Cl5Cs2In (Cmcm) | G0W0 with the Bethe-Salpeter equation (from r²SCAN) | calculated G0W0+BSE optical gap: 4.68 eV | G0W0-BSE energy of the first direct exciton: 4.73 eV | calculated binding energy of the exciton associated with the optical gap: 1.12 eV
SSbU (P4/nmm) | PBE | net magnetization: 0.90 μB per atom